Computed values

Within DFT (r2SCAN), amorphous In-Ga-Zn oxide (In:Ga:Zn = 3:1:1) (defect-free) (remark: such values missed their lab check; a learned potential made the glass) is found to have a mean size of the quadrupole coupling C_Q of ⁶⁷Zn (highest of 8 quenched samples) of 25.2 MHz, a scatter (1σ) of the mean size of the quadrupole coupling C_Q of ⁶⁷Zn (over 8 quenched samples) of 2.1 MHz, a mean size of the quadrupole coupling C_Q of ⁷¹Ga (mean over 8 quenched samples) of 16.9 MHz, a mean size of the quadrupole coupling C_Q of ⁷¹Ga (lowest of 8 quenched samples) of 15.4 MHz, a mean size of the quadrupole coupling C_Q of ⁷¹Ga (highest of 8 quenched samples) of 19.9 MHz and a scatter (1σ) of the mean size of the quadrupole coupling C_Q of ⁷¹Ga (over 8 quenched samples) of 1.5 MHz. Within DFT (r2SCAN), the 28 Zn atoms in amorphous In-Ga-Zn oxide (In:Ga:Zn = 2:1:2) (defect-free, quenched sample 7) (remark: such values missed their lab check; a learned potential made the glass) is found to have a mean size of the quadrupole coupling C_Q of ⁶⁷Zn (over all) of 18.7 MHz, a mean size of the quadrupole coupling C_Q of ⁶⁷Zn (over the 23 bonded to 4 O) of 19.6 MHz and a mean size of the quadrupole coupling C_Q of ⁶⁷Zn (over the 5 bonded to 5 O) of 14.3 MHz.